Relaxed structures from a DFT study of these cases:
- C on O's site with added H near the interface of amorphous HfO2 on amorphous In3GaZn2O8
- C on O's site near the interface of amorphous HfO2 on amorphous In3GaZn2O8

They can include metastable forms and reference structures, such as a clean host or a free molecule. Learned potentials proposed many of the starting structures, and made any amorphous part.

A periodic cell (CGa10HHf40In30O159Zn20, charge +2, net moment 1 μB), relaxed in HSE06:
261
Lattice="11 0 0 0 11 0 0 0 26.6804" pbc="T T T"
O 4.325 5.818 0.326
In 1.722 9.296 0.305
O 5.076 0.047 0.553
O 3.481 8.323 0.734
Ga 0.825 4.119 0.78
O 10.499 5.429 0.907
In 9.64 1.854 0.991
Zn 5.071 1.918 1.119
O 0.414 7.818 1.143
O 7.017 5.349 1.435
Zn 6.91 7.445 1.44
O 7.434 9.687 1.483
O 8.866 7.388 1.592
In 9.624 9.424 1.822
O 0.597 2.636 1.934
O 0.711 10.237 1.945
In 1.881 0.977 2.017
O 1.937 5.094 1.996
In 4.842 9.548 1.995
In 3.667 6.546 2.122
Zn 7.219 0.425 2.317
In 8.891 5.291 2.334
O 3.561 2.182 2.434
Ga 0.741 6.496 2.425
O 9.239 0.429 2.504
O 6.434 2.294 2.539
Zn 5.96 4.149 2.466
O 9.158 3.229 2.758
O 5.378 7.652 2.771
O 3.12 10.437 2.969
Zn 3.026 3.84 3.288
O 2.133 7.379 3.288
O 4.607 5.054 3.446
O 5.785 10.718 3.569
O 10.502 5.954 3.66
In 1.555 9.264 3.749
Zn 4.259 0.898 3.829
O 10.276 9.104 3.911
Zn 7.788 2.425 3.974
In 10.994 3.403 3.986
O 7.894 5.625 4.226
O 0.673 1.304 4.282
In 9.96 0.131 4.535
In 5.768 6.575 4.659
In 9.234 7.385 4.662
O 1.855 3.944 4.794
O 7.275 8.083 4.882
O 8.024 0.662 4.958
In 6.646 9.928 5.329
O 3.491 1.368 5.479
O 9.774 3.636 5.623
O 7.056 3.062 5.675
O 3.851 6.864 5.727
Ga 8.066 4.633 5.825
O 1.872 9.189 5.804
In 1.539 1.253 6.219
In 2.62 5.219 6.24
O 6.298 5.463 6.324
O 4.739 9.712 6.314
O 10.716 0.026 6.522
O 9.878 7.917 6.548
Ga 3.404 8.432 6.548
Zn 5.49 3.549 6.843
Ga 4.256 0.418 6.859
In 7.617 1.407 6.955
Zn 0.307 9.145 6.956
O 7.444 10.341 7.215
O 5.569 1.54 7.416
O 8.782 5.29 7.423
O 0.965 5.484 7.408
O 3.827 4.185 7.51
In 10.521 3.937 7.641
O 2.726 0.36 7.854
O 0.846 2.273 7.919
Ga 9.089 7.032 7.904
O 9.083 2.257 8.075
Zn 6.424 5.964 8.143
O 3.001 8.109 8.362
In 10.33 0.533 8.542
O 7.498 7.524 8.717
O 6.37 4.005 8.795
O 0.533 9.699 8.866
Zn 1.253 6.477 9.011
In 7.036 9.616 9.083
O 10.313 6.978 9.277
Zn 5.426 1.232 9.424
Zn 2.112 2 9.376
In 2.648 9.945 9.414
In 4.372 4.35 9.556
O 4.95 10.313 9.561
O 7.293 1.184 9.738
O 9.07 9.981 9.711
In 8.049 3.299 9.752
O 10.04 4.207 9.774
O 5.314 6.311 9.783
O 4.001 2.369 9.915
O 2.659 5.509 10.113
Ga 10.508 8.721 10.22
In 3.63 7.334 10.313
O 10.463 1.155 10.488
O 1.297 7.752 10.655
O 2.316 0.43 10.782
Ga 9.762 5.844 10.799
In 6.96 6.993 11.032
O 6.624 9.028 11.116
In 8.57 0.527 11.212
O 1.666 2.926 11.166
O 7.983 5.189 11.183
O 9.114 7.583 11.35
O 3.515 8.988 11.479
Ga 5.101 10.001 11.542
In 10.653 2.974 11.607
Zn 0.729 0.284 11.818
O 8.579 2.649 11.757
In 3.539 1.866 11.949
In 2.072 4.765 12.033
O 10.869 9.552 11.988
O 4.038 4.04 12.092
O 10.894 5.159 12.138
O 5.397 0.77 12.185
H 6.228 2.88 12.353
O 5.555 6.624 12.629
In 1.416 8.173 12.688
Zn 8.143 4.192 12.919
O 8.123 10.69 13.021
In 9.219 8.743 13.076
O 10.82 1.375 13.15
C 6.278 3.345 13.34
Ga 5.077 4.991 13.272
O 2.227 6.304 13.445
O 5.223 9.764 13.625
O 2.732 1.02 13.688
O 1.224 3.762 13.918
O 10.735 7.456 13.871
Zn 5.881 7.946 13.999
Hf 6.456 0.299 14.095
O 6.099 2.438 14.32
Hf 0.155 5.538 14.335
O 7.772 8.019 14.263
Zn 3.39 10.276 14.323
O 9.269 4.64 14.366
O 2.355 8.642 14.474
Zn 9.713 0.669 14.721
Hf 1.133 1.92 14.694
O 4.491 5.259 15.029
Hf 3.084 6.925 15.341
O 0.382 10.821 15.371
O 8.019 0.331 15.469
Zn 8.512 6.847 15.501
O 10.313 2.414 15.629
O 4.87 7.924 15.695
O 1.585 5.66 15.938
Hf 5.832 3.943 16.046
O 5.671 10.921 16.107
O 7.242 5.463 16.191
O 10.111 5.963 16.214
O 3.001 10.466 16.263
Hf 9.229 3.929 16.38
O 2.111 2.028 16.459
O 4.531 2.648 16.533
O 7.497 2.803 16.471
Hf 1.201 9.712 16.77
Hf 4.085 0.86 17.146
O 2.281 7.802 17.148
O 7.58 7.894 17.101
Hf 5.765 8.954 17.151
Hf 7.762 0.95 17.364
O 10.682 8.273 17.448
O 10.998 4.078 17.65
Hf 0.633 6.409 17.627
O 9.446 10.695 17.753
Hf 1.825 3.277 17.93
O 5.696 4.5 18.156
O 8.57 4.696 18.227
Hf 7.094 6.052 18.151
O 9.187 2.059 18.371
O 5.276 7.477 18.436
Hf 8.971 8.824 18.415
O 5.94 1.272 18.471
O 4.427 10.023 18.486
O 7.147 10.026 18.486
O 1.258 10.72 18.53
O 2.121 5.154 18.735
O 3.364 2.063 18.798
O 0.852 2.145 19.242
Hf 10.423 0.586 19.331
Hf 5.239 2.995 19.508
Hf 9.953 3.701 19.49
O 10.673 5.962 19.51
O 8.243 7.175 19.495
Hf 3.647 8.218 19.526
O 1.574 7.796 19.819
O 9.975 9.486 20.073
Hf 5.891 10.726 20.056
Hf 2.452 0.786 20.201
O 6.854 2.788 20.512
Hf 1.508 5.812 20.634
O 3.679 6.566 20.646
O 8.664 4.612 20.735
O 4.552 1.12 20.772
O 9.78 1.992 20.794
O 2.72 9.826 20.812
O 5.036 9.069 20.915
O 0.613 0.242 21.079
O 4.367 3.817 21.143
O 0.413 4.06 21.066
Hf 9.29 6.429 21.129
Hf 0.708 9.124 21.247
O 7.345 10.715 21.352
O 2.296 2.029 21.784
O 0.103 7.049 21.895
Hf 7.528 3.655 22.134
O 8.07 7.691 22.123
Hf 0.274 2.231 22.157
Hf 4.366 5.596 22.317
O 6.393 5.345 22.378
O 2.241 5.701 22.529
Hf 4.176 2.23 22.702
Hf 3.883 9.237 22.677
Hf 8.24 9.608 22.674
O 10.243 9.454 22.843
O 1.965 8.63 22.865
O 8.811 5.372 23.093
O 4.213 0.129 23.158
O 6.225 2.442 23.267
O 8.952 2.68 23.334
O 4.786 7.472 23.291
O 4.034 4.102 23.652
O 0.598 0.749 23.767
Hf 7.27 6.681 23.834
Hf 1.337 6.921 23.841
O 0.453 3.331 23.87
O 7.294 8.736 24.261
O 8.636 10.983 24.258
O 3.235 1.907 24.61
Hf 9.733 4.272 24.61
Hf 7.556 1.752 24.714
Hf 10.521 10.303 24.737
O 10.928 5.976 24.919
O 3.753 9.28 24.875
O 6.147 0.266 24.96
O 5.751 5.867 24.992
O 2.82 6.352 25.023
Hf 4.14 0.194 25.318
Hf 1.181 1.949 25.311
O 0.601 8.559 25.274
O 8.023 3.576 25.497
O 8.422 6.325 25.49
Hf 3.839 4.372 25.629
Hf 4.481 7.449 25.622
Hf 7.296 9.946 26.101
O 10.867 0.607 26.244
O 10.584 3.151 26.233
O 9.301 9.205 26.235
O 2.152 3.574 26.307
Zn 6.736 4.746 26.314
O 5.264 3.231 26.418
Hf 10.036 7.172 26.386
O 2.394 0.354 26.547
O 6.065 8.333 26.544
O 7.963 1.011 26.649

A periodic cell (CGa10HHf40In30O159Zn20, charge +2, net moment 1 μB), relaxed in HSE06:
261
Lattice="11 0 0 0 11 0 0 0 26.6804" pbc="T T T"
O 4.322 5.802 0.324
In 1.719 9.276 0.296
O 5.084 0.03 0.532
O 3.481 8.309 0.724
Ga 0.816 4.109 0.778
O 10.486 5.415 0.904
In 9.631 1.844 0.987
Zn 5.081 1.895 1.127
O 0.41 7.803 1.132
O 7.03 5.327 1.43
Zn 6.9 7.415 1.434
O 7.415 9.697 1.487
O 8.853 7.38 1.571
In 9.604 9.415 1.812
O 0.599 2.616 1.927
O 0.693 10.233 1.915
In 1.889 0.966 1.979
O 1.933 5.093 1.979
In 4.849 9.537 1.984
In 3.662 6.54 2.122
Zn 7.213 0.412 2.375
O 3.568 2.161 2.446
In 8.896 5.281 2.353
Ga 0.737 6.489 2.425
O 9.231 0.421 2.496
O 6.452 2.289 2.531
Zn 5.956 4.138 2.456
O 9.172 3.218 2.772
O 5.378 7.64 2.761
O 3.11 10.424 2.928
Zn 3.029 3.834 3.268
O 2.124 7.385 3.277
O 4.612 5.045 3.439
O 5.754 10.707 3.581
O 10.489 5.98 3.657
In 1.524 9.272 3.706
Zn 4.206 0.861 3.864
O 10.248 9.099 3.894
Zn 7.783 2.45 3.985
In 0.009 3.347 4.007
O 7.892 5.611 4.246
O 0.667 1.263 4.302
In 9.932 0.117 4.528
In 5.762 6.569 4.666
In 9.22 7.386 4.67
O 1.853 3.982 4.755
O 7.996 0.666 4.943
O 7.266 8.085 4.867
In 6.618 9.918 5.337
O 3.46 1.285 5.535
O 9.796 3.643 5.638
O 7.063 3.077 5.696
O 3.82 6.877 5.666
O 1.845 9.302 5.752
Ga 8.088 4.638 5.859
In 2.602 5.233 6.221
In 1.524 1.057 6.252
O 4.735 9.67 6.344
O 6.317 5.497 6.354
Ga 3.341 8.436 6.505
O 10.645 10.974 6.519
O 9.894 7.862 6.559
Ga 4.248 0.362 6.93
Zn 5.504 3.561 6.863
In 7.614 1.399 6.95
Zn 0.308 9.109 6.965
O 7.446 10.332 7.21
O 5.56 1.533 7.409
O 3.835 4.219 7.489
O 8.811 5.238 7.475
O 1.022 5.445 7.492
In 10.582 3.906 7.654
O 0.847 2.178 7.921
Ga 9.158 6.968 7.941
O 2.736 0.233 7.951
O 9.081 2.255 8.071
Zn 6.36 6.004 8.174
O 2.81 8.044 8.229
In 10.304 0.521 8.541
O 6.335 4.041 8.816
O 7.546 7.486 8.751
O 0.47 9.705 8.857
Zn 1.496 6.648 8.975
In 7.036 9.579 9.07
Zn 2.161 1.825 9.333
O 10.415 6.953 9.293
Zn 5.425 1.258 9.411
In 4.303 4.4 9.524
In 2.61 9.687 9.529
O 5.04 10.313 9.568
O 7.286 1.24 9.743
In 8.031 3.314 9.733
O 9.027 9.976 9.735
O 10.043 4.175 9.794
O 3.991 2.391 9.905
O 5.284 6.353 9.861
Ga 10.501 8.728 10.224
O 2.673 5.582 10.26
O 10.439 1.121 10.498
O 1.34 7.973 10.684
O 2.339 0.34 10.781
Ga 9.816 5.828 10.78
In 7.025 6.983 10.972
In 8.534 0.524 11.21
O 1.659 2.866 11.185
O 8.016 5.19 11.211
In 3.814 7.061 11.192
O 6.677 9.003 11.185
O 9.163 7.574 11.325
Ga 5.169 10.038 11.501
In 10.631 2.944 11.553
O 3.603 9.034 11.554
Zn 0.734 0.293 11.806
O 8.559 2.642 11.768
In 3.532 1.836 11.921
O 10.797 9.601 12.047
O 4.02 4.004 12.15
In 2.036 4.689 12.103
O 5.422 0.785 12.196
O 10.895 5.149 12.172
H 6.217 2.837 12.459
O 5.475 6.616 12.612
In 1.328 8.227 12.74
Zn 8.104 4.156 12.921
In 9.153 8.752 13.041
O 8.102 10.708 13.039
O 10.849 1.405 13.155
O 2.611 6.48 13.184
Ga 5.034 4.961 13.333
C 6.23 3.337 13.43
O 2.746 1.031 13.691
O 5.247 9.802 13.704
O 10.712 7.407 13.845
O 1.254 3.832 13.978
Zn 5.882 7.977 13.984
Hf 6.443 0.349 14.112
O 7.759 7.892 14.181
Zn 3.389 10.283 14.314
O 5.934 2.471 14.429
O 9.19 4.597 14.404
Hf 0.017 5.499 14.351
O 2.253 8.684 14.554
Zn 9.729 0.68 14.709
Hf 1.15 1.931 14.694
O 4.46 5.256 15.079
Hf 3.108 6.982 15.329
O 0.412 10.862 15.382
O 8.031 0.36 15.463
Zn 8.468 6.839 15.532
O 10.346 2.427 15.625
O 4.885 7.955 15.686
O 1.531 5.805 15.816
O 5.694 0.034 16.145
Hf 5.799 3.995 16.151
O 7.178 5.496 16.23
O 10.061 5.94 16.23
O 3.052 10.475 16.263
O 2.194 2.018 16.432
Hf 9.218 3.884 16.429
O 7.445 2.815 16.49
Hf 1.245 9.711 16.744
O 4.473 2.865 16.961
O 7.595 7.934 17.083
Hf 4.087 0.885 17.186
O 2.362 7.798 17.202
Hf 5.767 8.986 17.17
Hf 7.74 0.947 17.365
O 10.716 8.272 17.416
O 0.058 4.092 17.611
Hf 0.646 6.401 17.615
O 9.436 10.715 17.739
Hf 1.886 3.256 17.93
O 8.6 4.72 18.224
Hf 7.127 6.096 18.191
O 9.204 2.101 18.3
O 5.748 4.613 18.273
O 5.298 7.524 18.437
Hf 9.001 8.843 18.395
O 5.934 1.266 18.499
O 7.148 10.036 18.486
O 4.416 10.059 18.48
O 1.26 10.717 18.508
O 2.146 5.149 18.702
O 3.312 1.983 18.869
O 0.835 2.161 19.218
Hf 10.435 0.603 19.302
Hf 5.202 3.017 19.45
Hf 9.994 3.714 19.474
O 10.687 5.936 19.493
O 8.288 7.209 19.498
Hf 3.612 8.218 19.493
O 1.547 7.778 19.801
O 9.987 9.498 20.047
Hf 5.884 10.735 20.08
Hf 2.441 0.754 20.252
O 6.807 2.798 20.483
Hf 1.519 5.804 20.625
O 3.667 6.574 20.622
O 8.673 4.601 20.714
O 4.538 1.096 20.807
O 9.769 1.997 20.754
O 2.7 9.788 20.804
O 5.021 9.073 20.9
O 0.586 0.235 21.074
O 4.323 3.81 21.11
O 0.421 4.054 21.066
Hf 9.296 6.413 21.141
Hf 0.689 9.107 21.247
O 7.347 10.715 21.363
O 2.27 2.016 21.81
O 0.105 7.034 21.883
Hf 7.523 3.634 22.097
O 8.062 7.672 22.114
Hf 0.238 2.222 22.163
Hf 4.365 5.578 22.289
O 6.392 5.322 22.36
O 2.246 5.7 22.518
Hf 4.168 2.221 22.692
Hf 3.88 9.21 22.672
Hf 8.23 9.588 22.677
O 10.235 9.431 22.835
O 1.958 8.617 22.863
O 8.814 5.364 23.073
O 4.185 0.109 23.155
O 6.225 2.426 23.241
O 8.969 2.665 23.3
O 4.788 7.447 23.273
O 4.041 4.098 23.639
O 0.58 0.743 23.757
Hf 7.261 6.662 23.826
Hf 1.34 6.908 23.845
O 0.452 3.33 23.866
O 8.637 10.968 24.24
O 7.284 8.717 24.259
O 3.238 1.905 24.607
Hf 9.726 4.268 24.6
Hf 7.56 1.734 24.686
Hf 10.514 10.292 24.735
O 6.144 0.256 24.937
O 10.927 5.965 24.915
O 3.76 9.259 24.867
O 5.752 5.851 24.992
O 2.819 6.339 25.021
Hf 4.136 0.18 25.304
Hf 1.174 1.944 25.301
O 0.595 8.549 25.266
O 8.008 3.565 25.456
O 8.425 6.298 25.471
Hf 3.837 4.355 25.623
Hf 4.484 7.432 25.624
Hf 7.281 9.947 26.106
O 10.865 0.6 26.233
O 10.573 3.142 26.226
O 9.288 9.198 26.229
O 2.144 3.563 26.302
Zn 6.735 4.722 26.312
O 5.256 3.219 26.428
Hf 10.025 7.159 26.386
O 2.392 0.338 26.53
O 6.065 8.319 26.546
O 7.968 1.006 26.618

A periodic cell (CGa10HHf40In30O159Zn20, charge +1), relaxed in HSE06:
261
Lattice="11 0 0 0 11 0 0 0 26.6804" pbc="T T T"
O 4.327 5.797 0.318
In 1.722 9.261 0.274
O 5.075 0.025 0.525
O 3.48 8.299 0.715
Ga 0.824 4.093 0.763
O 10.495 5.401 0.9
In 9.636 1.834 0.974
Zn 5.08 1.887 1.117
O 0.416 7.787 1.115
O 7.032 5.317 1.427
Zn 6.903 7.404 1.429
O 7.426 9.682 1.478
O 8.857 7.364 1.561
In 9.607 9.402 1.8
O 0.604 2.601 1.915
O 0.694 10.219 1.897
In 1.895 0.949 1.959
O 1.938 5.077 1.968
In 4.852 9.524 1.966
In 3.664 6.531 2.112
Zn 7.217 0.408 2.345
In 8.9 5.266 2.346
O 3.568 2.148 2.436
Ga 0.737 6.472 2.408
O 9.235 0.411 2.487
O 6.451 2.279 2.53
Zn 5.96 4.127 2.451
O 9.171 3.202 2.761
O 5.379 7.629 2.756
O 3.111 10.411 2.917
Zn 3.032 3.822 3.256
O 2.122 7.37 3.264
O 4.613 5.034 3.43
O 10.49 5.971 3.646
O 5.76 10.696 3.561
In 1.522 9.258 3.689
Zn 4.21 0.845 3.853
O 10.248 9.084 3.882
Zn 7.783 2.431 3.99
In 0.013 3.327 3.996
O 7.892 5.594 4.239
O 0.669 1.244 4.287
In 9.929 0.103 4.52
O 1.857 3.964 4.743
In 5.763 6.556 4.662
In 9.221 7.37 4.664
O 7.997 0.653 4.949
O 7.268 8.074 4.851
In 6.62 9.909 5.322
O 3.465 1.266 5.524
O 9.795 3.623 5.618
O 7.065 3.056 5.704
O 3.818 6.862 5.654
O 1.841 9.284 5.734
Ga 8.084 4.619 5.853
In 1.528 1.037 6.236
In 2.606 5.213 6.216
O 6.319 5.484 6.349
O 4.731 9.654 6.318
Ga 3.337 8.422 6.492
O 10.649 10.956 6.504
O 9.894 7.843 6.552
Ga 4.249 0.341 6.926
Zn 5.505 3.54 6.879
In 7.612 1.375 6.976
Zn 0.308 9.091 6.954
O 7.436 10.303 7.202
O 5.555 1.514 7.4
O 3.839 4.218 7.495
O 8.819 5.22 7.459
O 1.01 5.436 7.461
In 10.58 3.889 7.643
O 2.728 0.209 7.931
O 0.856 2.168 7.897
Ga 9.167 6.946 7.94
O 9.099 2.244 8.061
Zn 6.357 5.98 8.176
O 2.799 8.036 8.212
In 10.316 0.507 8.526
O 7.554 7.447 8.743
O 6.334 4.025 8.817
O 0.465 9.686 8.839
Zn 1.476 6.645 8.948
In 7.033 9.52 9.056
Zn 2.153 1.816 9.322
O 10.423 6.934 9.292
Zn 5.435 1.225 9.414
In 4.293 4.391 9.544
In 2.594 9.675 9.524
O 5.037 10.279 9.532
O 7.304 1.224 9.686
In 8.031 3.312 9.748
O 9.026 9.948 9.708
O 10.048 4.169 9.782
O 3.995 2.368 9.865
O 5.28 6.334 9.858
O 2.648 5.609 10.221
Ga 10.501 8.714 10.228
O 10.469 1.088 10.484
O 1.337 7.998 10.688
O 2.341 0.336 10.766
Ga 9.797 5.81 10.793
In 7.015 6.92 11.016
O 1.659 2.872 11.145
In 8.544 0.497 11.164
O 8.027 5.143 11.241
In 3.804 7.065 11.172
O 6.646 8.943 11.153
O 9.165 7.565 11.315
In 10.64 2.928 11.53
Ga 5.17 10.02 11.473
O 3.596 9.034 11.559
O 8.594 2.584 11.73
Zn 0.749 0.294 11.819
In 3.555 1.84 11.884
O 3.972 4.041 12.039
O 5.446 0.771 12.105
In 1.998 4.717 12.057
O 10.792 9.611 12.057
O 10.891 5.152 12.174
H 6.029 3.107 12.485
O 5.422 6.598 12.605
In 1.342 8.269 12.755
Zn 8.095 3.974 13.03
In 9.145 8.726 13.046
O 8.093 10.646 12.965
O 10.912 1.449 13.169
O 2.574 6.511 13.186
Ga 4.934 4.936 13.313
C 6.25 3.427 13.503
O 2.781 1.038 13.648
O 5.266 9.82 13.692
O 10.723 7.436 13.847
O 1.305 3.878 13.972
Zn 5.874 7.976 13.96
Hf 6.489 0.366 14.053
O 7.745 7.759 14.107
Zn 3.435 10.31 14.32
O 5.814 2.321 14.377
O 9.273 4.554 14.43
Hf 0.038 5.534 14.358
O 2.256 8.731 14.599
Zn 9.833 0.719 14.735
Hf 1.256 1.984 14.69
O 4.353 5.279 15.066
Hf 3.127 6.99 15.337
O 8.11 0.367 15.384
O 0.522 10.927 15.388
Zn 8.385 6.774 15.555
O 10.498 2.427 15.687
O 4.89 7.992 15.664
Hf 5.876 3.92 15.78
O 1.519 5.864 15.846
O 5.797 0.075 16.143
O 10.044 5.962 16.241
O 7.011 5.481 16.28
O 3.128 10.598 16.264
O 2.452 2.229 16.354
O 7.531 2.812 16.383
Hf 9.298 3.861 16.434
Hf 1.345 9.732 16.708
O 7.608 7.966 17.041
O 4.799 3.068 17.137
Hf 4.215 1.009 17.16
O 2.437 7.837 17.241
Hf 5.787 9.018 17.153
Hf 7.765 0.954 17.296
O 10.762 8.312 17.384
O 0.091 4.132 17.631
Hf 0.642 6.447 17.636
O 9.452 10.733 17.691
Hf 1.919 3.313 17.932
O 8.604 4.708 18.192
O 9.234 2.119 18.26
Hf 7.111 6.079 18.258
Hf 9.014 8.855 18.346
O 5.284 7.584 18.413
O 5.999 1.281 18.479
O 7.18 10.042 18.474
O 4.438 10.133 18.462
O 1.297 10.731 18.478
O 2.166 5.176 18.714
O 3.361 2.028 18.822
O 5.818 4.87 18.993
O 0.873 2.161 19.175
Hf 10.462 0.607 19.257
Hf 3.602 8.233 19.44
Hf 5.269 3.057 19.464
Hf 9.992 3.72 19.464
O 10.676 5.933 19.495
O 8.32 7.235 19.484
O 1.509 7.775 19.759
O 10.008 9.525 19.999
Hf 5.912 10.763 20.06
Hf 2.475 0.749 20.185
O 6.829 2.631 20.555
Hf 1.515 5.822 20.627
O 3.632 6.623 20.633
O 9.798 1.991 20.723
O 8.655 4.587 20.703
O 4.522 1.069 20.79
O 2.697 9.776 20.765
O 5.031 9.092 20.868
O 0.614 0.236 21.034
O 0.433 4.051 21.048
Hf 9.291 6.402 21.13
O 4.321 3.761 21.15
Hf 0.69 9.116 21.213
O 7.352 10.695 21.378
O 2.282 1.998 21.773
O 0.101 7.031 21.875
Hf 0.273 2.206 22.124
Hf 7.516 3.595 22.087
O 8.055 7.657 22.108
Hf 4.374 5.552 22.244
O 6.395 5.292 22.381
O 2.249 5.686 22.515
Hf 3.893 9.191 22.626
Hf 4.17 2.208 22.677
Hf 8.223 9.571 22.679
O 1.963 8.608 22.832
O 10.231 9.435 22.809
O 4.195 0.085 23.142
O 8.831 5.359 23.066
O 6.212 2.42 23.278
O 8.946 2.647 23.3
O 4.796 7.43 23.26
O 4.037 4.101 23.638
O 0.589 0.726 23.736
O 0.446 3.307 23.843
Hf 7.264 6.636 23.815
Hf 1.349 6.906 23.83
O 8.633 10.949 24.249
O 7.285 8.691 24.265
O 3.233 1.884 24.588
Hf 9.727 4.255 24.584
Hf 7.555 1.726 24.689
Hf 10.52 10.283 24.713
O 6.147 0.232 24.937
O 10.936 5.953 24.903
O 3.756 9.241 24.852
O 5.761 5.846 25
O 2.816 6.339 25.025
O 0.598 8.541 25.246
Hf 4.136 0.159 25.282
Hf 1.177 1.933 25.278
O 8.026 3.548 25.473
O 8.431 6.274 25.467
Hf 3.844 4.354 25.613
Hf 4.489 7.425 25.605
Hf 7.289 9.928 26.095
O 10.863 0.593 26.212
O 10.585 3.133 26.214
O 9.298 9.18 26.22
O 2.152 3.549 26.287
Zn 6.744 4.71 26.308
O 5.261 3.213 26.422
Hf 10.029 7.142 26.372
O 2.39 0.322 26.514
O 7.963 0.991 26.627
O 6.057 8.318 26.553
